DFT results

Formula & Space group & Case & Method & Remark & Result \\
\hline
orthorhombic Sb2Se3 & Pnma, #62 & gap: HSE06, wavelength: 589, thickness: 500 & r2SCAN+rVV10 with independent particles and HSE06's gap, where absorption reaches 1 per μm & by direct transitions alone, 0.10 eV above the indirect gap & absorption onset (α = 1 μm⁻¹) 1.50 eV \\
Be5Ca4B2N8 & Cmm2, #35 & - & PBE & - & density ρ 2.71 g/cc; formation energy with respect to competing phases 57 meV per atom; E_coh per atom 5.33 eV atom⁻¹ \\